DFT results

BiLaCaBaO₆ (P4₂/nnm) by r2SCAN meta-GGA => in-plane (ab) electron effective mass 0.76 mₑ, effective mass of electrons along the crystallographic c axis 0.97 mₑ
anduoite (RuAs₂) by r2SCAN meta-GGA => electron mass parallel to the a-axis 0.52 mₑ, effective mass of electrons along the crystallographic c axis 0.68 mₑ, b-axis electron effective mass 2.0 mₑ
TaRb₃Te₂Se₂ (Fmm2) by r2SCAN+rVV10 => b-axis electron effective mass 0.64 mₑ, electron mass parallel to the a-axis 1.3 mₑ, effective mass of electrons along the crystallographic c axis 1.8 mₑ
CaScIO6 (P-31c) by r2SCAN meta-GGA => in-plane (ab) electron effective mass 0.77 mₑ, effective mass of electrons along the crystallographic c axis 1.7 mₑ
C₁₈H₁₀Cl₂N₄O₄ (P1̄) by r2SCAN+rVV10 => effective mass of electrons at an angle of 4° to the crystallographic a axis 1.2 mₑ, me* at 18° from [011] 2.6 mₑ, me* at 14° from [011̄] 9.2 mₑ
TlVSbCl6 (P312) by r2SCAN+U+rVV10 => in-plane (ab) electron effective mass 1.8 mₑ, effective mass of electrons along the crystallographic c axis 1.1 mₑ
AgYF₄ (Cmmm) by r2SCAN meta-GGA => effective mass of electrons along the crystallographic c axis 0.60 mₑ, electron mass parallel to the a-axis 0.62 mₑ, b-axis electron effective mass 0.66 mₑ
Sn₃As₂Te₂S₄ (R3̄m) by r2SCAN+rVV10 => in-plane (ab) electron effective mass 0.25 mₑ, effective mass of electrons along the crystallographic c axis 0.14 mₑ
NiAgF₆ (R3̄) by r2SCAN+U => in-plane (ab) electron effective mass 2.3 mₑ, effective mass of electrons along the crystallographic c axis 3.2 mₑ
V₂Ba₂TeO₁₀ (Pbca) by r2SCAN meta-GGA => electron mass parallel to the a-axis 2.9 mₑ, effective mass of electrons along the crystallographic c axis 13 mₑ, b-axis electron effective mass 27 mₑ
RbNaMoO4 (P21/m) by r2SCAN meta-GGA => effective mass of electrons at an angle of 17° to the crystallographic a axis 3.4 mₑ, b-axis electron effective mass 6.9 mₑ, electron m* at 17° relative to the a–b plane normal 8.5 mₑ
ZnH₄P₂O₄ (Pmma) by r2SCAN+rVV10 => b-axis electron effective mass 0.43 mₑ, electron mass parallel to the a-axis 0.72 mₑ, effective mass of electrons along the crystallographic c axis 1.0 mₑ